Computed values

Calculations on Co3 La6 Te1 (space group P21/m) with DFT-r2SCAN yield an electrons per atom (filled shells, Te 5s) of 1.7, a band centre from the Fermi level (filled shells, Te 5s) of -11.78 eV, an electrons per atom (filled shells, Te 5p) of 4.5 and a band centre from the Fermi level (filled shells, Te 5p) of -3.54 eV.